{"formula": "La₃Mg₂RuO₉", "sg": "No. 14", "xc": "r2SCAN meta-GGA", "electron m* (∥ a) [m0]": 6.4}
{"formula": "NbWMo2", "sg": "Fm-3m", "xc": "r2SCAN meta-GGA", "shortest Nb–Mo bond length [Å]": 2.76, "shortest W–Mo bond length [Å]": 2.76}